Simulation summary

Within r2SCAN+D4, TiIBr2 (space group Cmcm) (remark: the magnetic order is undecided) is found to have a max. atomic moment of 0.90 μB, a spontaneous magnetization of 0.09 T and a magnetic energy difference ΔE = E_other − E_FM (lowest-energy other order) of 1 meV per magnetic atom. EuSnF6 (space group Fm-3m) was studied in r2SCAN (remark: the magnetic order is undecided), where its max. atomic moment equals 6.67 μB, its spontaneous magnetization equals 0.49 T, its absolute spin polarisation at the Fermi level equals 85 % and its magnetic energy difference ΔE = E_other − E_FM (lowest-energy other order) equals 4 meV per magnetic atom. LiFeSi (space group P21/m) was studied in r2SCAN, where its max. atomic moment equals 2.26 μB, its spontaneous magnetization equals 0.00 T, its absolute spin polarisation at the Fermi level equals 0.0 % and its magnetic energy difference ΔE = E_other − E_FM (lowest-energy other order) equals -38 meV per magnetic atom. Sm2CoMnO6 (space group P21/c) was studied in r2SCAN+U (remark: 4f moments left out), where its max. atomic moment equals 2.75 μB, its spontaneous magnetization equals 0.62 T and its magnetic energy difference ΔE = E_other − E_FM (lowest-energy other order) equals 17 meV per magnetic atom.